Computed values

crystal, symmetry, theory, remark, result
CsSn2Br5, I4/mcm, r2SCAN+rVV10, has imaginary modes, "most imaginary phonon frequency -32 cm^-1; upper limit of the phonon spectrum 188 cm^-1; ω_LO,max at Γ 188 cm^-1"
trigonal BaZr(AsO4)2, #147, r²SCAN, has imaginary modes, most imaginary phonon frequency -27 cm^-1; upper limit of the phonon spectrum 975 cm^-1
rhombohedral CaGa2O(BO3)2, #155, r²SCAN, has imaginary modes, "most imaginary phonon frequency -57 cm^-1; upper limit of the phonon spectrum 1386 cm^-1; ω_LO,max at Γ 1386 cm^-1"
orthorhombic BaLa3Cr3TiO12, #47, r2SCAN+U, has imaginary modes, most imaginary phonon frequency -172 cm^-1; upper limit of the phonon spectrum 804 cm^-1
hexagonal SrPdO3, #186, r²SCAN, has imaginary modes, "most imaginary phonon frequency -113 cm^-1; upper limit of the phonon spectrum 648 cm^-1; ω_LO,max at Γ 638 cm^-1"
tetragonal Sr4Sn3O10, #139, r²SCAN, has imaginary modes, "most imaginary phonon frequency -159 cm^-1; upper limit of the phonon spectrum 823 cm^-1; ω_LO,max at Γ 783 cm^-1"
SrAl2O4, Ama2, r²SCAN, has imaginary modes, "most imaginary phonon frequency -22 cm^-1; upper limit of the phonon spectrum 949 cm^-1; ω_LO,max at Γ 949 cm^-1"
orthorhombic RbCu2I3, #63, r2SCAN+rVV10, has imaginary modes, "most imaginary phonon frequency -13 cm^-1; upper limit of the phonon spectrum 182 cm^-1; ω_LO,max at Γ 182 cm^-1"
orthorhombic iron(II) fluoride (FeF2), #60, r2SCAN+U, has imaginary modes, "most imaginary phonon frequency -318 cm^-1; upper limit of the phonon spectrum 515 cm^-1; ω_LO,max at Γ 515 cm^-1"
monoclinic Pb6(Te2O6)(TeO3)2Br4, #12, r²SCAN, has imaginary modes, "most imaginary phonon frequency -19 cm^-1; upper limit of the phonon spectrum 759 cm^-1; ω_LO,max at Γ 759 cm^-1"
RbLaTa2O7, P4/mmm, r²SCAN, has imaginary modes, most imaginary phonon frequency -113 cm^-1; upper limit of the phonon spectrum 937 cm^-1
orthorhombic strontium orthostannate (Sr2SnO4), #64, r²SCAN, has imaginary modes, most imaginary phonon frequency -53 cm^-1; upper limit of the phonon spectrum 767 cm^-1
BaAg2As2, I4/mmm, r²SCAN, has imaginary modes, most imaginary phonon frequency -31 cm^-1; upper limit of the phonon spectrum 181 cm^-1
trigonal zirconium phosphite (Zr(HPO3)2), #164, r2SCAN+rVV10, has imaginary modes, "most imaginary phonon frequency -32 cm^-1; upper limit of the phonon spectrum 2531 cm^-1; ω_LO,max at Γ 2531 cm^-1"
Pb3TiO6, Cmc21, r2SCAN+rVV10, has imaginary modes, "most imaginary phonon frequency -69 cm^-1; upper limit of the phonon spectrum 827 cm^-1; ω_LO,max at Γ 827 cm^-1"
orthorhombic lanthanum zirconate (La2Zr2O7), #36, r²SCAN, has imaginary modes, "most imaginary phonon frequency -102 cm^-1; upper limit of the phonon spectrum 808 cm^-1; ω_LO,max at Γ 771 cm^-1"
monoclinic Cu3Nb(PO4)4, #6, r²SCAN, has imaginary modes, most imaginary phonon frequency -82 cm^-1
monoclinic LaAg2F6, #12, r²SCAN, has imaginary modes, most imaginary phonon frequency -33 cm^-1
cubic La4CuAl3O12, #229, r²SCAN, has imaginary modes, most imaginary phonon frequency -141 cm^-1; upper limit of the phonon spectrum 778 cm^-1
monoclinic MgAlO(AsO4), #15, r²SCAN, has imaginary modes, "most imaginary phonon frequency -51 cm^-1; upper limit of the phonon spectrum 959 cm^-1; ω_LO,max at Γ 959 cm^-1"
defect pyrochlore silver antimonate, -, r²SCAN, has imaginary modes, most imaginary phonon frequency -39 cm^-1; upper limit of the phonon spectrum 845 cm^-1
orthorhombic Bi2MoO6, #64, r²SCAN, has imaginary modes, most imaginary phonon frequency -362 cm^-1; upper limit of the phonon spectrum 921 cm^-1
body-centered cubic silver phosphate, -, r²SCAN, has imaginary modes, "most imaginary phonon frequency -30 cm^-1; upper limit of the phonon spectrum 1008 cm^-1; ω_LO,max at Γ 1008 cm^-1"
trigonal selenium (Se), #154, r2SCAN+rVV10, has imaginary modes, most imaginary phonon frequency -13 cm^-1; upper limit of the phonon spectrum 276 cm^-1
hexagonal CaNiO3, #194, r2SCAN+U, has imaginary modes, most imaginary phonon frequency -113 cm^-1; upper limit of the phonon spectrum 714 cm^-1
rhombohedral BaZnF6, #166, r²SCAN, has imaginary modes, most imaginary phonon frequency -46 cm^-1
orthorhombic BiMg2O2(AsO4), #63, r²SCAN, has imaginary modes, "most imaginary phonon frequency -59 cm^-1; upper limit of the phonon spectrum 972 cm^-1; ω_LO,max at Γ 965 cm^-1"
tetragonal Rb2NaNiF6, #139, r2SCAN+U, has imaginary modes, "most imaginary phonon frequency -71 cm^-1; upper limit of the phonon spectrum 647 cm^-1; ω_LO,max at Γ 647 cm^-1"
orthorhombic Ge4TeSe3, #31, r2SCAN+rVV10, has imaginary modes, "most imaginary phonon frequency -59 cm^-1; upper limit of the phonon spectrum 203 cm^-1; ω_LO,max at Γ 193 cm^-1"
monoclinic CaPtF5, #15, r²SCAN, has imaginary modes, "most imaginary phonon frequency -22 cm^-1; upper limit of the phonon spectrum 660 cm^-1; ω_LO,max at Γ 660 cm^-1"
SrCuMgF6, P-31c, r²SCAN, has imaginary modes, "most imaginary phonon frequency -80 cm^-1; upper limit of the phonon spectrum 564 cm^-1; ω_LO,max at Γ 564 cm^-1"
orthorhombic Y3WB7, #63, r²SCAN, has imaginary modes, most imaginary phonon frequency -141 cm^-1